Simulation summary

transition-state theory on RPBE//r2SCAN+rVV10 predicts that the etch step (*O)3Si(OH) + H2O(g) → (*O)2Si(OH)2 + *OH (H2O breaking the Si-O back bond) on amorphous SiO2 with an OH coverage of 4.1 nm⁻² (at a site where one Si atom starts bonded to O at 1.60, O at 1.63, O at 1.64, O at 1.64 Å, 1.45 nm² cell) (remark: r2SCAN+rVV10 missed its lab check on barriers; a higher saddle may lie on the way; one patch of a glass that a learned potential made; one site of one small amorphous model; the surface is metastable, as it has a lower form) has a log10 of the reaction rate per free site (s⁻¹) from the gas at 1 Torr and 25 °C of -22.2, a log10 of the reaction rate per free site (s⁻¹) from the gas at 1 Torr and 250 °C of -12.0, a log10 of the reaction rate per free site (s⁻¹) from the gas at 1 Torr and 600 °C of -6.4 and a log10 of the rate constant (s⁻¹) from the adsorbed state at 25 °C of -14.1.
transition-state theory on RPBE//r2SCAN+rVV10 gives the etch step (*Si)2(*SiCl)Si• + CHF3(g) → (*Si)2(*SiCl)SiF + CHF2(g) (the dangling bond taking F from CHF3) on silicon (100) surface in the 2×1 reconstruction with one chlorine atom at each end of every dimer (1.18 nm² cell) (remark: r2SCAN+rVV10 missed its lab check on barriers; semilocal DFT tends to lower or remove radicals' barriers) a log10 of the reaction rate per free site in s⁻¹ from the gas phase at 1 Torr and 25 °C of -14.8, a log10 of the reaction rate per free site in s⁻¹ from the gas phase at 1 Torr and 250 °C of -7.2 and a log10 of the reaction rate per free site in s⁻¹ from the gas phase at 1 Torr and 600 °C of -2.9.
transition-state theory on HSE06-D3(BJ)//r2SCAN+rVV10 with a CCSD(T) cluster correction gives the etch step (*Ge)2(*GeH)Si(OH) + HCl(g) → (*Ge)2(*GeH)SiCl + H2O(g) (HCl replacing OH) on Si0.5Ge0.5(100), with OH on each dimer's Si and H on its Ge, on alternate sides of the row (at the Si that starts bonded to O at 1.66, Ge at 2.39, Ge at 2.39 and Ge at 2.46 Å, whose 1.66 Å bond breaks, 1.22 nm² cell) (remark: r2SCAN+rVV10 missed its lab check on barriers; one random arrangement of the alloy) a log10 of the reaction rate per free site in s⁻¹ from the gas phase at 1 Torr and 25 °C of -8.7, a log10 of the reaction rate per free site in s⁻¹ from the gas phase at 1 Torr and 250 °C of -4.0, a log10 of the reaction rate per free site in s⁻¹ from the gas phase at 1 Torr and 600 °C of -1.4, a log10 of the rate constant in s⁻¹ for reaction from the adsorbed state at 25 °C of -4.6, a log10 of the rate constant in s⁻¹ for reaction from the adsorbed state at 250 °C of 2.6 and a log10 of the rate constant in s⁻¹ for reaction from the adsorbed state at 600 °C of 6.5.